Simulation summary

Y2Pt4InGa (P-3m1), (10-10) surface, 3.8 Å film / HISS+SOC / electron work function 3.70 eV
Fe3Ni (Pm-3n), Pt substituting for Ni, 12.5% Pt / PBEsol+DMFT / maximum dynamically screened moment of a d shell in the paramagnetic state 2.072 μB / maximum instantaneous local moment of a d shell 2.510 μB
Ti2IrRh (Cmcm), (001) surface, 6.4 Å film / DFT-PBEsol / DOS within ~0.2 eV of E_F 0.967 states/eV per atom
Cu2HfS2Se (C2/m), (100) surface, 9.2 Å film / DFT-PBEsol / E_vac − E_CBM 3.88 eV
MnAlSi (110) surface (I4mm, no. 107), film thickness 10.6 Å / DFT-PBEsol / mean nearest-neighbour distance 2.428 angstrom / film thickness t from the outermost nuclear positions 8.624 angstrom / minimum distance between any two atoms 2.360 angstrom
SnSi3 (P1), neutral Si vacancy (site 4 of 6), 32-atom cell, Si-rich / mBEEF (remark: doubtful: it includes the strain energy of another functional's geometry) / formation enthalpy 3.01 eV
VNbO4 (C2/m), (110) surface, 11.0 Å film / DFT-PBEsol / magnetic moment per atom 0.33 Bohr magnetons per atom
Fe3Ir8 (100) surface (C2/m, no. 12), film thickness 4.1 Å / DFT-PBEsol / surface formation energy 3.28 J m-2
tetragonal Nb4N3, Y replacing Nb (YNb) (5-fold site), 1-in-20 replacement / DFT-r2SCAN / ΔE_sub -0.63 eV
SrMg6Al2 (P4/mmm, no. 123), neutral interstitial N atom (N_i), 72-atom cell, chemical potentials of the pure elements / AM05 (remark: doubtful: it includes the strain energy of another functional's geometry) / formation enthalpy -1.21 eV
Ni4Au2Ag3 (C2/m) / DFT-r2SCAN / DOS within ~0.4 eV of E_F 0.974 states/eV per atom / DOS spin polarization near E_F -60.21 % / maximum atom-resolved spin moment 0.516 μB
TiNbWAl (P4mm), (110) surface, 9.2 Å film / DFT-r2SCAN / mean nearest-neighbour distance 2.697 angstrom / film thickness t from the outermost nuclear positions 7.238 angstrom / minimum distance between any two atoms 2.631 angstrom